DFT-PBEsol gives D022 Ni3Ta a bulk modulus K of 246 GPa.